Calculated properties

compound	space group	theory	result
La2NiPt6Ge	C2/m	DFT-r2SCAN	ε_2 at 3 eV excluding the intraband (Drude) term 13; ε_2 at 5 eV excluding the intraband (Drude) term 6.9
Ir1 Ru3	P63/mmc, #194	DFT-r2SCAN	ε_2 at 3 eV excluding the intraband (Drude) term 32; ε_2 at 5 eV excluding the intraband (Drude) term 8.8
CaYPt2In4	Amm2	DFT-r2SCAN	ε_2 at 3 eV excluding the intraband (Drude) term 12; ε_2 at 5 eV excluding the intraband (Drude) term 6.7
Ni2 Sn1 Y2	Immm, #71	DFT-r2SCAN	ε_2 at 0.5 eV excluding the intraband (Drude) term 42; ε_2 at 0.75 eV excluding the intraband (Drude) term 33; ε_2 at 1 eV excluding the intraband (Drude) term 34; ε_2 at 1.25 eV excluding the intraband (Drude) term 29; ε_2 at 1.5 eV excluding the intraband (Drude) term 23; ε_2 at 2 eV excluding the intraband (Drude) term 19
Ni2PtCu	I-4m2	DFT-r2SCAN	ε_2 at 3 eV excluding the intraband (Drude) term 11; ε_2 at 5 eV excluding the intraband (Drude) term 5.2
In1 Nb1 Rh2	Fm-3m, #225	DFT-r2SCAN	ε_2 at 3 eV excluding the intraband (Drude) term 33; ε_2 at 5 eV excluding the intraband (Drude) term 10
Ba2 Ir1 N1 Pt1	P4/mmm, #123	r²SCAN+rVV10	ε_2 at 3 eV excluding the intraband (Drude) term 11; ε_2 at 5 eV excluding the intraband (Drude) term 4.5
ordered Zr0.5Ti0.5Pt3	P63/mmc, #194	DFT-r2SCAN	ε_2 at 3 eV excluding the intraband (Drude) term 30; ε_2 at 5 eV excluding the intraband (Drude) term 10
Pd4 Si4 Sr1	I4/m, #87	DFT-r2SCAN	ε_2 at 3 eV excluding the intraband (Drude) term 18; ε_2 at 5 eV excluding the intraband (Drude) term 6.7
Bi2 Ca3 In1 N1	Immm, #71	r²SCAN+rVV10	ε_2 at 0.5 eV excluding the intraband (Drude) term 7.2; ε_2 at 0.75 eV excluding the intraband (Drude) term 8.0; ε_2 at 1 eV excluding the intraband (Drude) term 8.0; ε_2 at 1.25 eV excluding the intraband (Drude) term 9.7; ε_2 at 1.5 eV excluding the intraband (Drude) term 6.8; ε_2 at 2 eV excluding the intraband (Drude) term 6.5
B1 In2 Pd6	P4/mmm, #123	DFT-r2SCAN	ε_2 at 3 eV excluding the intraband (Drude) term 8.3; ε_2 at 5 eV excluding the intraband (Drude) term 6.5
Ca1 Ge2 Pt1	Cmcm, #63	DFT-r2SCAN	ε_2 at 3 eV excluding the intraband (Drude) term 11; ε_2 at 5 eV excluding the intraband (Drude) term 8.4